Simulation summary

Ti15TaN16S8 [P3m1] was studied in r2SCAN, where its G equals 71 GPa and its Young's modulus E equals 188 GPa.